DFT results

With HSE06 on r2SCAN geometries, we obtain for InGaZnO4 (R3m) with Ge on 11.1% of the Zn sites (1.4×10²¹ cm⁻³) (crystal with Ga and Zn in separate layers, periodic array of neutral dopants, at the undoped r2SCAN lattice, site symmetry m, no spin-orbit coupling) (remark: this method missed its lab check) a c-axis electron conductivity mass of the pristine host under equivalent rigid-band n-type doping of 1.05 mₑ and a m*_opt ⊥ c (undoped host, rigid bands, same n) of 0.514 mₑ.